DFT results

1. MnWTi (I4mm), biaxial ε$_{∥}$ = -1%, (110) plane: SCAN mean density of states in a window of roughly ±0.2 eV centred on E$_{F}$ 0.426 states/eV per atom, mean Fermi velocity ⟨v$_{F}$⟩ 5.507 10⁵ m/s
2. GaIn$_{2}$Zr$_{3}$ (P4/mmm): HSE06 hybrid DFT lowest zone-centre optic mode frequency (negative when imaginary) 77.25 1/cm
3. C$_{3}$H$_{7}$PO$_{2}$ (P-1), at 4 GPa: AK13 computed E$_{g}$ 4.37 eV
4. chromium gallium carbide MAX phase (P6$_{3}$/mmc), -3% biaxial strain in (0001), no Poisson relaxation: DFT (PBEsol) reflectivity at 589 nm 43.58 %, index of refraction n for 589 nm light 4.102, 589 nm extinction coefficient 1.747, index of refraction n for 193 nm light 2.125, 193 nm extinction coefficient 3.535